compound; space group; case; theory; result
AcLaNa2S4; R-3m; -; r2SCAN+rVV10; magnetic moment 0.00 μB per atom
Ta2Hf2O9; P-1; -; DFT (r2SCAN); mean atomic volume 11.6 A^3/atom
MnGe2F6; C2/c; -; r2SCAN+U; "maximum local magnetic moment 4.28 Bohr magnetons; magnetic polarization J 0.00 T; E(lowest non-FM order) − E(FM) -1 meV per magnetic atom"
Cd2BaAs2; I4/mmm; -; hybrid DFT (HSE06); formation energy with respect to competing phases 71 meV/atom
BeCuTl2Cl6; P21/m; -; r2SCAN+rVV10; calculated minimum direct band gap 1.11 eV
CrBaO4; I41/amd; -; r2SCAN+U; magnetic moment 0.00 μB per atom
Lu3SeSF5; R3m; -; the Wannier-Mott model (on r2SCAN's masses and permittivity); calculated exciton binding energy included in the optical gap 0.17 eV
YLiGe; P-62m; no spin; DFT (r2SCAN); mean atomic volume 20.5 A^3/atom